First-principles data

[optB88-vdW] MgO10P2Sb2 (P1), phosphorus-site carbon (CP) (site 1 of 2), sublattice concentration 1/6 (remark: doubtful: it includes the strain energy of another functional's geometry): substitution energy = 4.65 eV
[r2SCAN+SOC] Si3Ti2 (Fmmm), titanium-site vanadium (11-fold site), sublattice concentration 1/12: substitution energy = 1.19 eV